Simulation summary

When V2WTiO8 [Pm] (on the lattice of Hf2WTiO8) is calculated with r2SCAN+rVV10, the net moment is 0.32 μB per atom.
When Hf2ZrCr2N5 [I4/mmm] (at the lattice parameters of Hf2ZrTi2N5) is calculated with PBE, the net moment is 0.54 μB per atom.